Calculated properties

r²SCAN ΔSCF on r²SCAN+rVV10 geometries gives a surface Hf atom (bonded to 4 O and 4 F; 2.4 Å below the adsorbate-free surface's top heavy atom; one of 3 alike) beside intact adsorbed Sn(NMe2)4 on fluorinated m-HfO₂(1̄11) at a coverage of 18.3 F atoms nm⁻² (adsorbed at a surface density of 0.76 × 10¹⁴ per cm²) (remark: its lab check passed, but had no case like this; the surface is metastable, as it has a lower form; a bond of the surface opens; less sure for a transition metal in a compound) a Hf 4f7/2 chemical shift referenced to the substrate's own Hf 4f7/2 line of 0.81 eV, an initial-state part of BE(Hf 4f7/2) − BE(substrate Hf 4f7/2) of 0.66 eV and a final-state contribution to the Hf 4f7/2 core-level shift relative to the substrate peak of 0.15 eV.